DFT results

Compound, System, Functional, Remark, Result
amorphous In-Ga-Zn oxide (In:Ga:Zn = 2:3:1), "Zn atom (bonded to 4 O; 2.49 Å from the defect) at an O vacancy holding one H (charge -1; as H on metal; the missing O was bonded to 1 In, 2 Ga and 1 Zn; nearest metals Ga at 1.6 Å, Ga at 1.8 Å, Zn at 2.5 Å, In at 2.8 Å and Ga at 3.3 Å)", r2SCAN, "not checked against measurements; a learned potential made the glass; metals trap two of the electrons, and in HSE06 such forms are almost never as stable as charge +1; without the cell's charged background, about 0.2 eV higher per unit of positive charge; with the core hole its sign may differ", "Zn 1s XPS binding energy shift (initial-state approximation) referenced to the mean of all Zn sites in the defect-free film 0.73 eV; ΔEB(Zn 1s, initial state) with respect to the same site in the defect-free cell 0.56 eV"
amorphous oxide of In and Zn in the atomic ratio 1:5, "Zn atom (bonded to 4 O; 2.76 Å from the defect) at interstitial H (charge -1; as a hydroxyl; nearest metals Zn at 2.4 Å, Zn at 2.5 Å, Zn at 2.7 Å, Zn at 2.8 Å and In at 2.8 Å)", r2SCAN, "not checked against measurements; a learned potential made the glass; it may ionize in a larger cell; metals trap two of the electrons, and in HSE06 such forms are almost never as stable as charge +1; includes a lasting rearrangement of the glass; without the cell's charged background, about 0.2 eV higher per unit of positive charge; with the core hole its sign may differ", "Zn 1s XPS binding energy shift (initial-state approximation) referenced to the mean of all Zn sites in the defect-free film 0.38 eV; ΔEB(Zn 1s, initial state) with respect to the same site in the defect-free cell 0.29 eV"
amorphous oxide of In and Zn in the atomic ratio 1:3, "Zn atom (bonded to 5 O; to 4 O without the defect; 3.97 Å from the defect) at an O vacancy (charge 0; the missing O was bonded to 1 In and 3 Zn; nearest metals In at 1.7 Å, Zn at 1.8 Å, Zn at 2.1 Å, Zn at 2.5 Å and In at 3.3 Å)", r2SCAN, not checked against measurements; a learned potential made the glass; it may ionize in a larger cell; with the core hole its sign may differ, "Zn 1s XPS binding energy shift (initial-state approximation) referenced to the mean of all Zn sites in the defect-free film -0.16 eV; ΔEB(Zn 1s, initial state) with respect to the same site in the defect-free cell 0.02 eV"
amorphous 5:1:6 indium-gallium-zinc oxide, "Zn atom (bonded to 3 O; to 4 O without the defect; 1.68 Å from the defect) at an O vacancy (charge 0; the missing O was bonded to 4 Zn; nearest metals Zn at 1.6 Å, Zn at 1.6 Å, Zn at 1.7 Å, Zn at 2.1 Å and Ga at 3.5 Å)", r2SCAN, not checked against measurements; a learned potential made the glass; with the core hole its sign may differ, "Zn 1s XPS binding energy shift (initial-state approximation) referenced to the mean of all Zn sites in the defect-free film 0.64 eV; ΔEB(Zn 1s, initial state) with respect to the same site in the defect-free cell 0.81 eV"
amorphous 1:2:1 indium-gallium-zinc oxide, "Zn atom (bonded to 4 O; 3.50 Å from the defect) at interstitial H (charge -1; as H on metal; nearest metals Ga at 1.7 Å, In at 2.1 Å, Zn at 3.5 Å, Ga at 3.6 Å and Ga at 3.8 Å)", r2SCAN, "not checked against measurements; a learned potential made the glass; usually not the lowest form at this charge; includes a lasting rearrangement of the glass; without the cell's charged background, about 0.2 eV higher per unit of positive charge; with the core hole its sign may differ", "Zn 1s XPS binding energy shift (initial-state approximation) referenced to the mean of all Zn sites in the defect-free film -0.52 eV; ΔEB(Zn 1s, initial state) with respect to the same site in the defect-free cell -0.30 eV"
amorphous 3:1:1 indium-gallium-zinc oxide, "Zn atom (bonded to 4 O; 3.79 Å from the defect) at interstitial H (charge -1; as a hydroxyl; nearest metals Ga at 2.5 Å, In at 2.6 Å, In at 2.7 Å, Zn at 2.8 Å and In at 2.8 Å)", r2SCAN, "not checked against measurements; a learned potential made the glass; it may ionize in a larger cell; metals trap two of the electrons, and in HSE06 such forms are almost never as stable as charge +1; without the cell's charged background, about 0.2 eV higher per unit of positive charge; with the core hole its sign may differ", "Zn 1s XPS binding energy shift (initial-state approximation) referenced to the mean of all Zn sites in the defect-free film 0.07 eV; ΔEB(Zn 1s, initial state) with respect to the same site in the defect-free cell 0.36 eV"
amorphous oxide of Ga and Zn in the atomic ratio 2:1, "Zn atom (bonded to 4 O; 3.97 Å from the defect) at interstitial H (charge -1; as a hydroxyl; nearest metals Ga at 2.5 Å, Zn at 2.5 Å, Zn at 2.5 Å, Ga at 3.0 Å and Ga at 3.0 Å)", r2SCAN, "not checked against measurements; a learned potential made the glass; metals trap two of the electrons; includes a lasting rearrangement of the glass; without the cell's charged background, about 0.2 eV higher per unit of positive charge; with the core hole its sign may differ", "Zn 1s XPS binding energy shift (initial-state approximation) referenced to the mean of all Zn sites in the defect-free film 0.21 eV; ΔEB(Zn 1s, initial state) with respect to the same site in the defect-free cell 0.17 eV"
amorphous oxide of Ga and Zn in the atomic ratio 1:2, "Zn atom (bonded to 4 O; 1.92 Å from the defect) at an O vacancy (charge +2; the missing O was bonded to 4 Zn; nearest metals Zn at 1.9 Å, Zn at 2.1 Å, Zn at 2.4 Å, Zn at 3.0 Å and Zn at 3.3 Å)", r2SCAN, "not checked against measurements; a learned potential made the glass; without the cell's charged background, about 0.2 eV higher per unit of positive charge; with the core hole its sign may differ", "Zn 1s XPS binding energy shift (initial-state approximation) referenced to the mean of all Zn sites in the defect-free film 0.02 eV; ΔEB(Zn 1s, initial state) with respect to the same site in the defect-free cell 0.12 eV"
amorphous oxide of In and Zn in the atomic ratio 2:1, "Zn atom (bonded to 4 O; 3.17 Å from the defect) at interstitial H (charge +1; as a hydroxyl; nearest metals In at 2.6 Å, In at 2.6 Å, In at 2.7 Å, Zn at 2.8 Å and Zn at 2.9 Å)", r2SCAN, "not checked against measurements; a learned potential made the glass; without the cell's charged background, about 0.2 eV higher per unit of positive charge; with the core hole its sign may differ", "Zn 1s XPS binding energy shift (initial-state approximation) referenced to the mean of all Zn sites in the defect-free film 0.30 eV; ΔEB(Zn 1s, initial state) with respect to the same site in the defect-free cell -0.01 eV"
amorphous 2:1:3 indium-gallium-zinc oxide, "Zn atom (bonded to 5 O; 3.41 Å from the defect) at an O vacancy (charge +2; the missing O was bonded to 1 In, 1 Ga and 2 Zn; nearest metals Zn at 2.1 Å, Zn at 2.3 Å, In at 2.4 Å, Ga at 2.4 Å and Zn at 3.3 Å)", r2SCAN, "not checked against measurements; a learned potential made the glass; without the cell's charged background, about 0.2 eV higher per unit of positive charge; with the core hole its sign may differ", "Zn 1s XPS binding energy shift (initial-state approximation) referenced to the mean of all Zn sites in the defect-free film 0.21 eV; ΔEB(Zn 1s, initial state) with respect to the same site in the defect-free cell 0.32 eV"
amorphous 1:1:4 indium-gallium-zinc oxide, "Zn atom (bonded to 5 O; to 4 O without the defect; 2.66 Å from the defect) at interstitial H (charge -1; as a hydroxyl; nearest metals Zn at 2.3 Å, Zn at 2.7 Å, Zn at 2.7 Å, Ga at 2.8 Å and In at 2.8 Å)", r2SCAN, "not checked against measurements; a learned potential made the glass; metals trap two of the electrons, and in HSE06 such forms are almost never as stable as charge +1; includes a lasting rearrangement of the glass; without the cell's charged background, about 0.2 eV higher per unit of positive charge; with the core hole its sign may differ", "Zn 1s XPS binding energy shift (initial-state approximation) referenced to the mean of all Zn sites in the defect-free film 0.15 eV; ΔEB(Zn 1s, initial state) with respect to the same site in the defect-free cell 0.14 eV"
amorphous oxide of Ga and Zn in the atomic ratio 1:5, "Zn atom (bonded to 4 O; to 5 O without the defect; 3.90 Å from the defect) at interstitial H (charge -1; as a hydroxyl; nearest metals Zn at 2.3 Å, Zn at 2.4 Å, Zn at 2.5 Å, Ga at 2.5 Å and Zn at 2.7 Å)", r2SCAN, "not checked against measurements; a learned potential made the glass; metals trap two of the electrons, and in HSE06 such forms are almost never as stable as charge +1; includes a lasting rearrangement of the glass; without the cell's charged background, about 0.2 eV higher per unit of positive charge; with the core hole its sign may differ", "Zn 1s XPS binding energy shift (initial-state approximation) referenced to the mean of all Zn sites in the defect-free film 0.61 eV; ΔEB(Zn 1s, initial state) with respect to the same site in the defect-free cell 0.60 eV"
amorphous oxide of Ga and Zn in the atomic ratio 5:1, "Zn atom (bonded to 4 O; 2.49 Å from the defect) at an O vacancy holding two H (charge +2; as one H on metal and a hydroxyl; the missing O was bonded to 2 Ga and 1 Zn; nearest metals Ga at 1.8 Å, Ga at 2.1 Å, Zn at 2.5 Å, Ga at 2.9 Å and Ga at 3.1 Å)", r2SCAN, "not checked against measurements; a learned potential made the glass; without the cell's charged background, about 0.2 eV higher per unit of positive charge; with the core hole its sign may differ", "Zn 1s XPS binding energy shift (initial-state approximation) referenced to the mean of all Zn sites in the defect-free film 0.13 eV; ΔEB(Zn 1s, initial state) with respect to the same site in the defect-free cell 0.53 eV"
amorphous oxide of Ga and Zn in the atomic ratio 1:1, "Zn atom (with a share of the trapped electrons; neighbours O at 1.85 and 2.33 Å; nearest metal Ga at 2.40 Å; 2.17 Å from the defect) at an O vacancy holding one H (charge -1; as H on metal; the missing O was bonded to 2 Ga and 1 Zn; nearest metals Ga at 1.7 Å, Ga at 2.0 Å, Zn at 2.2 Å, Ga at 3.6 Å and Ga at 3.6 Å)", r2SCAN, "not checked against measurements; a learned potential made the glass; metals trap two of the electrons; without the cell's charged background, about 0.2 eV higher per unit of positive charge; with the core hole its sign may differ", "Zn 1s XPS binding energy shift (initial-state approximation) referenced to the mean of all Zn sites in the defect-free film 1.04 eV; ΔEB(Zn 1s, initial state) with respect to the same site in the defect-free cell 0.27 eV"
amorphous 3:2:1 indium-gallium-zinc oxide, "Zn atom (neighbours O at 1.92, 1.97, 1.97 and 2.14 Å; nearest metal Zn at 2.98 Å), defect-free, melt-quenched sample 3", r2SCAN, not checked against measurements; a learned potential made the glass, Zn 1s XPS binding energy shift (initial-state approximation) referenced to the mean of all Zn sites in the defect-free film -0.10 eV
amorphous 1:3:6 indium-gallium-zinc oxide, "Zn atom (bonded to 4 O; 2.54 Å from the defect) at interstitial H (charge -1; as a hydroxyl; nearest metals Ga at 2.5 Å, Zn at 2.5 Å, In at 3.0 Å, In at 3.0 Å and Ga at 3.0 Å)", r2SCAN, "not checked against measurements; a learned potential made the glass; it may ionize in a larger cell; metals trap two of the electrons, and in HSE06 such forms are almost never as stable as charge +1; without the cell's charged background, about 0.2 eV higher per unit of positive charge; with the core hole its sign may differ", "Zn 1s XPS binding energy shift (initial-state approximation) referenced to the mean of all Zn sites in the defect-free film 0.06 eV; ΔEB(Zn 1s, initial state) with respect to the same site in the defect-free cell -0.20 eV"
amorphous form of InGaZnO4, "Zn atom (bonded to 3 O; to 4 O without the defect; 1.70 Å from the defect) at an O vacancy with one H 3.5 Å away (charge -1; as H on metal; the missing O was bonded to 3 In and 1 Zn; the metals nearest to the vacant site are Zn at 1.5 Å, Zn at 1.7 Å, Zn at 1.8 Å, Zn at 2.4 Å and Zn at 3.2 Å)", r2SCAN, "not checked against measurements; a learned potential made the glass; metals trap two of the electrons, and in HSE06 such forms are almost never as stable as charge +1; includes a lasting rearrangement of the glass; without the cell's charged background, about 0.2 eV higher per unit of positive charge; with the core hole its sign may differ", "Zn 1s XPS binding energy shift (initial-state approximation) referenced to the mean of all Zn sites in the defect-free film 0.63 eV; ΔEB(Zn 1s, initial state) with respect to the same site in the defect-free cell 0.70 eV"
amorphous oxide of In and Zn in the atomic ratio 1:1, "Zn atom (bonded to 4 O; 3.66 Å from the defect) (the higher in shift of 2 such) at an O vacancy holding one H (charge -1; as H on metal; the missing O was bonded to 1 In and 2 Zn; nearest metals Zn at 1.7 Å, Zn at 1.9 Å, In at 2.1 Å, Zn at 3.3 Å and Zn at 3.5 Å)", r2SCAN, "not checked against measurements; a learned potential made the glass; it may ionize in a larger cell; metals trap two of the electrons, and in HSE06 such forms are almost never as stable as charge +1; without the cell's charged background, about 0.2 eV higher per unit of positive charge; with the core hole its sign may differ", "Zn 1s XPS binding energy shift (initial-state approximation) referenced to the mean of all Zn sites in the defect-free film 0.67 eV; ΔEB(Zn 1s, initial state) with respect to the same site in the defect-free cell 0.32 eV"
amorphous 2:1:1 indium-gallium-zinc oxide, "Zn atom (neighbours O at 1.82, 1.95, 2.01 and 2.12 Å; nearest metal Ga at 2.83 Å; 3.87 Å from the defect) at interstitial H (charge +1; as a hydroxyl; nearest metals Zn at 2.5 Å, In at 2.5 Å, Ga at 2.7 Å, In at 2.7 Å and In at 2.9 Å)", r2SCAN, "not checked against measurements; a learned potential made the glass; includes a lasting rearrangement of the glass; without the cell's charged background, about 0.2 eV higher per unit of positive charge; with the core hole its sign may differ", "Zn 1s XPS binding energy shift (initial-state approximation) referenced to the mean of all Zn sites in the defect-free film 0.03 eV; ΔEB(Zn 1s, initial state) with respect to the same site in the defect-free cell 0.28 eV"
amorphous oxide of In and Zn in the atomic ratio 1:2, "Zn atom (bonded to 4 O; 3.94 Å from the defect) at interstitial H (charge +1; as a hydroxyl; nearest metals Zn at 2.2 Å, Zn at 2.5 Å, In at 2.6 Å, In at 2.6 Å and In at 2.8 Å)", r2SCAN, "not checked against measurements; a learned potential made the glass; without the cell's charged background, about 0.2 eV higher per unit of positive charge; with the core hole its sign may differ", "Zn 1s XPS binding energy shift (initial-state approximation) referenced to the mean of all Zn sites in the defect-free film -0.03 eV; ΔEB(Zn 1s, initial state) with respect to the same site in the defect-free cell 0.07 eV"
amorphous 1:3:2 indium-gallium-zinc oxide, "Zn atom (bonded to 4 O; 3.47 Å from the defect) at interstitial H (charge -1; as H on metal; nearest metals In at 1.9 Å, Ga at 1.9 Å, Zn at 2.0 Å, Ga at 3.1 Å and Ga at 3.3 Å)", r2SCAN, "not checked against measurements; a learned potential made the glass; usually not the lowest form at this charge; without the cell's charged background, about 0.2 eV higher per unit of positive charge; with the core hole its sign may differ", "Zn 1s XPS binding energy shift (initial-state approximation) referenced to the mean of all Zn sites in the defect-free film 0.25 eV; ΔEB(Zn 1s, initial state) with respect to the same site in the defect-free cell 0.01 eV"
amorphous In-Ga-Zn oxide (In:Ga:Zn = 2:1:2), "Zn atom (bonded to 4 O; 3.76 Å from the defect) at an O vacancy (charge +2; the missing O was bonded to 2 In and 1 Ga; nearest metals Ga at 2.0 Å, In at 2.4 Å, In at 2.4 Å, Zn at 3.1 Å and Ga at 3.3 Å)", r2SCAN, "not checked against measurements; a learned potential made the glass; without the cell's charged background, about 0.2 eV higher per unit of positive charge; with the core hole its sign may differ", "Zn 1s XPS binding energy shift (initial-state approximation) referenced to the mean of all Zn sites in the defect-free film 0.28 eV; ΔEB(Zn 1s, initial state) with respect to the same site in the defect-free cell 0.01 eV"
amorphous 4:2:3 indium-gallium-zinc oxide, "Zn atom (bonded to 4 O; 3.87 Å from the defect) at an O vacancy holding one H (charge -1; as H on metal; the missing O was bonded to 2 In and 2 Zn; nearest metals In at 1.7 Å, In at 2.1 Å, Zn at 2.3 Å, Zn at 2.3 Å and In at 3.2 Å)", r2SCAN, "not checked against measurements; a learned potential made the glass; metals trap two of the electrons, and in HSE06 such forms are almost never as stable as charge +1; without the cell's charged background, about 0.2 eV higher per unit of positive charge; with the core hole its sign may differ", "Zn 1s XPS binding energy shift (initial-state approximation) referenced to the mean of all Zn sites in the defect-free film -0.34 eV; ΔEB(Zn 1s, initial state) with respect to the same site in the defect-free cell -0.14 eV"